{"compound": "Ru2B3", "space_group": "P63/mmc", "system": "(11-22) surface", "method": "r2SCAN", "γ_surf [J/m²]": 3.0}
{"compound": "Sn3Sb2Te6", "space_group": "Cmcm", "method": "r2SCAN+rVV10", "volume per atom [Å3/atom]": 33}
{"compound": "Nb2Cr4C3", "space_group": "C2/m", "method": "r2SCAN", "volume per atom [Å3/atom]": 12}
{"compound": "GeTcO4", "space_group": "P21/c", "method": "HSE06", "computed band gap [eV]": 2.5}